At the r2SCAN+rVV10 level, the band of the bend of SiH bonded to Ge and two Si (2 modes per cell) beside the reacting site before the step PH3(g) → PH2* + H* (at two bonded surface atoms (bare Ge and bare Ge)) on Si(110) with adsorbed H covering the rest of the surface (1.3 nm² surface cell) shows a harmonic wavenumber (intensity-weighted mean) of 614 cm-1 and a harmonic wavenumber with D in place of H of 454 cm-1.
According to PBEsol, the band of the Al-O stretch of OH bonded to Al and In (2 modes per cell) at the reacting site before the step O-H* + O-AlMe2* → (O)2AlMe* + CH4 (earlier: AlMe3 monomer binds at O-H and loses Me as CH4) on amorphous InGaZnO4 surface with 6.9 OH groups per nm² (1.2 nm² surface cell) (remark: such values missed their lab check in r2SCAN+rVV10; one small patch, and a learned potential made the glass) has a harmonic wavenumber (intensity-weighted mean) of 507 cm-1.
At the rev-vdW-DF2 level, the band of the Mo-O stretch of O bonded to Mo and Si (mixed with the Si-O stretch of O bonded to Mo and Si; bend of OH bonded to Si; one mode per cell) at the reacting site before the step O-MoCl4* + BEt3 → O-MoEtCl3* + BEt2Cl (earlier: MoCl5 binds at O-H and loses Cl as HCl) on hydroxylated α-cristobalite SiO2(101) (single silanols, 4.9 OH/nm²) (1.6 nm² surface cell) (remark: such values missed their lab check in r2SCAN+rVV10) shows a harmonic wavenumber of 930 cm-1.
At the r2SCAN level, the C–F complex (C_{Al}–F_{O}) in α-Al2O3 (charge +3, C1 symmetry, local vibrational mode: the 3rd highest of 3, mostly of atoms other than the defect's C and F) (remark: its lab check passed, but had no case like this) shows a harmonic wavenumber of 1045 cm-1.
According to rev-vdW-DF2, the band of the bend of CH bonded to two C (mixed with the C-C stretch of CH bonded to two C; the 2nd highest in wavenumber of 9 such; one mode per cell) at the reacting site after the step OH* + aniline → NHPh* + H2O on hydroxylated monoclinic HfO2(-111), with 2.3 terminal OH and 2.3 bridging OH per nm² (1.3 nm² cell) (remark: such values missed their lab check in r2SCAN+rVV10; the product may have lower forms) has a harmonic wavenumber of 1435 cm-1.
At the PBEsol at r2SCAN's lattice level, the F–Na complex (F_{O}–Na_{Zn}) in ZnO (charge 0, Cs symmetry, local vibrational mode: the 2nd highest of 2, in a phonon gap) (remark: its lab check passed, but had no case like this) shows a harmonic wavenumber of 275 cm-1.
At the PBEsol at r2SCAN's lattice level, the W–H complex (W_{Hf}–H_{i}) in ordered Hf0.5Zr0.5O2 (Pc, No. 7) (polar orthorhombic phase, Hf and Zr in alternate (001) planes, charge +1, C1 symmetry, local vibrational mode: the highest of 3, mainly a stretch of O-H) shows a harmonic wavenumber of 3357 cm-1.
At the rev-vdW-DF2 level, the band of the C-H stretch of CH3 bonded to N (the highest in wavenumber of 3 such; 3 modes per cell) at the reacting site after the step Ti(NMe2)4 → Ti(NMe2)3* + NMe2* on Ru(0001) with 0.25 ML of O in hcp hollows, (2×2) (1.0 nm² surface cell) (remark: such values missed their lab check in r2SCAN+rVV10; the product may have lower forms) shows a harmonic wavenumber (intensity-weighted mean) of 2900 cm-1.